First-principles data

According to PET-OMat-S (machine-learned potential), HfCo$_{4}$Ga$_{3}$ (I4/mmm, no. 139) has an incompressibility of 164 GPa.